Computed values

r2SCAN+rVV10 run on C5H5NO2 (P212121) finished: electron effective mass along a = 1.9 m0, electron mass parallel to the c-axis = 25 m0, conduction-band effective mass along b = 26 m0
r2SCAN + spin-orbit coupling run on LaF3 (P63/mmc) finished: valence-band spin splitting = 0.00 meV, α (VB spin splitting) = 0.00 eV Å, conduction-band spin splitting = 0.00 meV, CB spin-splitting coefficient α = 0.00 eV Å
r2SCAN meta-GGA run on NiPtY2 (P21/m, no. 11) finished: Drude plasma energy ħΩ_p = 3.54 eV, root-mean-square Fermi velocity = 3.88 ×10⁵ m/s, ρ·λ = 16.1 ×10⁻¹⁶ Ω m², smallest principal plasma frequency = 2.81 eV, largest principal value of ωp = 4.05 eV, product of resistivity and electron mean free path along the most favourable axis = 12.9 ×10⁻¹⁶ Ω m²
r2SCAN meta-GGA run on Yb2Zn17 (R-3m, no. 166) finished: total DOS at the Fermi energy calculated with SOC = 0.63 per eV per atom
r2SCAN meta-GGA run on Ga3NiTa2 (P63/mmc, no. 194) finished: CIE L* = 76, a* = -3, CIELAB b* (+ yellow, − blue) = 1, chroma C* = 3
r2SCAN meta-GGA run on O12RaSr3Ti4 (P4/mmm, no. 123) finished: minimum Ti–O interatomic distance = 1.93 angstrom, minimum Sr–O interatomic distance = 2.74 angstrom, minimum Ra–O interatomic distance = 2.79 angstrom
r2SCAN meta-GGA run on Al4PdRu3 (Pmmm, no. 47) finished: imaginary dielectric function ε2 (interband only) at 0.5 eV = 48, imaginary dielectric function ε2 (interband only) at 0.75 eV = 32, imaginary dielectric function ε2 (interband only) at 1 eV = 18, imaginary dielectric function ε2 (interband only) at 1.25 eV = 11, imaginary dielectric function ε2 (interband only) at 1.5 eV = 8.9, imaginary dielectric function ε2 (interband only) at 2 eV = 12
r2SCAN meta-GGA run on CsKO7U2 (P4/mmm, no. 123) finished: electron effective mass in the ab plane = 31 m0
r2SCAN meta-GGA run on CNiV3 (P21/m, no. 11) finished: g(EF) = 0.77 per eV per atom
r2SCAN+rVV10 run on C5H5CuIN3O (C2/c, no. 15) finished: elastic stiffness C44 = 6.7 GPa, elastic stiffness C55 = 7.8 GPa, elastic stiffness C66 = 2.0 GPa, elastic stiffness C15 = -4.0 GPa, elastic stiffness C25 = 3.2 GPa, elastic stiffness C35 = 3.2 GPa
HSE06 hybrid DFT run on CaCuO2 (P21/c) finished: calculated minimum direct band gap = 3.45 eV
r2SCAN shifted to the HSE06 gap run on Cd3F2O2 (P21/c, no. 14) finished: refractive index n for 589 nm light polarised at 44° to the c axis = 1.90, refractive index n along [010] at λ = 589 nm = 1.93, refractive index at 589 nm in a direction 15° from the a axis = 1.95
r2SCAN+U run on Al4B2CoO10 (P21/c, no. 14) finished: Weiss temperature θW = 0.60 K
r2SCAN+rVV10 run on Br2CLu2 (R-3m, no. 166) finished: electron effective mass for density of states calculations = 2.2 m0, 300 K effective density of conduction-band states NC = 8.1e+19 cm⁻³, energy difference between the first and second conduction bands = 3.39 eV, hole effective mass mh* = 1.6 m0, valence-band density-of-states effective mass = 3.1 m0, Nv at 300 K = 1.4e+20 cm⁻³
r2SCAN meta-GGA run on Ga4Ta5 (P63/mcm, no. 193) finished: reflectivity at 450 nm = 48 %, reflectivity at 550 nm = 52 %, reflectivity at 633 nm = 56 %, reflectivity at 650 nm = 57 %
r2SCAN + spin-orbit coupling run on O9Se3Te (Cc, no. 9) finished: valence-band spin splitting = 0.00 meV, conduction-band spin splitting = 9 meV, CB spin-splitting coefficient α = 0.08 eV Å